Calculated properties

A gain peak (mostly the O-H stretch of hydrogen-bonded OH bonded to Si; the lower in wavenumber of 2 such) in the infrared difference spectrum (after less before, reacting groups only, field normal to the surface, 20 cm-1 line width) of the step O-H* + Hf(MeCp)2Me(OMe) → O-Hf(MeCp)2(OMe)* + CH4 on α-cristobalite SiO2(101) with 4.9 single silanols per nm² (1.6 nm² cell) was studied in r2SCAN+rVV10 (remark: not checked against measurements; the product may have lower forms), where its integrated absorption intensity A gained per cell, as for one IR line of equal height equals 53 km/mol.
The reaction SiCl4(g) + H* → SiCl3* + HCl(g) (exchange with a surface group; the two bonds swap partners) at a surface Si atom that is rebonded to a step on H/Si(001)-(2×1) with rebonded SB-type steps (slab model with a 4.73 nm² lateral cell) was studied in transition-state theory on r2SCAN+rVV10 (remark: not checked against measurements; a lower path may exist), where its log10 of the rate in s⁻¹ per unoccupied site for gas-phase reactant at 1 Torr crossing the barrier at 400 °C equals -9.9, its log10 of the rate in s⁻¹ per unoccupied site for gas-phase reactant at 1 Torr crossing the barrier at 600 °C equals -6.9, its log10 of the rate in s⁻¹ per unoccupied site for gas-phase reactant at 1 Torr crossing the barrier at 800 °C equals -5.0, its log10 of the rate in s⁻¹ per unoccupied site for gas-phase reactant at 1 Torr crossing the barrier at 1000 °C equals -3.6, its log10 of the rate constant in s⁻¹ from the adsorbed state at 400 °C equals -1.5 and its log10 of the rate constant in s⁻¹ from the adsorbed state at 600 °C equals 1.9.
Sr2Pd3P3 (space group Immm) (r2SCAN-relaxed structure, a < b < c) was studied in r2SCAN + Boltzmann transport with a constant mean free path (remark: this method missed its lab check; a component's sign depends on the scattering that is assumed; so anisotropic that a polycrystal's value can lie far from the mean), where its 295 K ordinary Hall coeff. (low field, B along a, − for electrons, + for holes) equals 5.59 ×10⁻¹⁰ m³/C, its ordinary low-field Hall coefficient RH for B ∥ b at 295 K (negative for electrons) equals 10.5 ×10⁻¹⁰ m³/C, its low-field ordinary Hall coefficient RH at 295 K for B ∥ c equals 1.08 ×10⁻¹⁰ m³/C and its 295 K ordinary Hall coeff. (low field, avg. over directions, − for electrons, + for holes) equals 5.73 ×10⁻¹⁰ m³/C.
Within binary-encounter-Bethe (BEB) theory on Hartree-Fock orbitals with an ωB97M-V threshold, gaseous SiMe(CF3) (name: methyl(trifluoromethyl)silicon) (remark: not checked against measurements) is found to have a peak total electron-impact ionisation cross-section of 9.95 Å² and an energy of the electron-impact ionisation cross-section maximum of 89 eV.
Within CCSD(T)//ωB97X-D3(BJ), the electron-attachment-induced fragmentation of vapor-phase BCl2(NCO) into BCl(NCO)⁻ and neutral Cl (remark: not checked against measurements) is found to have a thermodynamic threshold (T = 0 K) of 3.68 eV.
the reaction Al(dmap)(CH3)* → Al(CH3)* + dmap* on Cu(111) (dmap: 1-dimethylamino-2-propoxide) was studied in harmonic transition-state theory on RPBE//rev-vdW-DF2 (remark: the saddle has no imaginary mode on a rigid slab; DFT didn't follow the whole path), where its log₁₀ of the forward rate constant kf (s⁻¹) at 200 °C equals -7.9, its log₁₀ of the forward rate constant kf (s⁻¹) at 300 °C equals -4.3, its log₁₀ of the forward rate constant kf (s⁻¹) at 400 °C equals -1.8 and its log10 of the reverse reaction rate per site in s⁻¹ at unit coverages and 300 °C equals 6.3.
Within scalar-relativistic r2SCAN, an isolated pair of neutral N and La atoms (lowest electronic state found, the interaction energy over the bare nuclei's repulsion) (remark: not checked against measurements) is found to have a ratio of the interatomic potential to the unscreened nuclear Coulomb repulsion at 0.2 Å of 0.251, a ratio of the interatomic potential to the unscreened nuclear Coulomb repulsion at 0.25 Å of 0.193, a ratio of the interatomic potential to the unscreened nuclear Coulomb repulsion at 0.3 Å of 0.153, a ratio of the interatomic potential to the unscreened nuclear Coulomb repulsion at 0.35 Å of 0.124, a ratio of the interatomic potential to the unscreened nuclear Coulomb repulsion at 0.4 Å of 0.101 and a ratio of the interatomic potential to the unscreened nuclear Coulomb repulsion at 0.45 Å of 0.0827.
Within transition-state theory on optB88-vdW//r2SCAN+rVV10, the reaction Ru(EtCp)2 → Ru(EtCp)* + EtCp* (Ru(EtCp)2 = bis(ethylcyclopentadienyl)ruthenium) at a full inhibitor layer of aniline (bound by aniline → C6H6N* + ½ H2; 2.0 per nm²), less one molecule per cell, on bare Co(0001) (1.47 nm² cell, gas at 10 Pa) (remark: not checked against measurements; from a constrained structure, not a true saddle; the top may be a constrained point on the way into the layer; with estimated vibrations) is found to have a log10 of the rate constant from the adsorbed state in s⁻¹ at 250 °C of 7.4.